Simulation summary

Q: What does DFT (PBE) give for the (001) surface of orthorhombic TiNiSi (space group Pnma) (7.0 Å film)?
A: The D(E) averaged from about 0.2 eV below to about 0.2 eV above E$_{F}$ is 1.032 states/eV per atom.

Task: estimate the DFT (PBE) result for the (010) face of orthorhombic Co1 Ge1 Ni1 Si1 (space group Pmn2$_{1}$, #31) (film thickness 5.3 Å).
Answer: D(E) averaged from about 0.2 eV below to about 0.2 eV above E$_{F}$ 0.984 states/eV per atom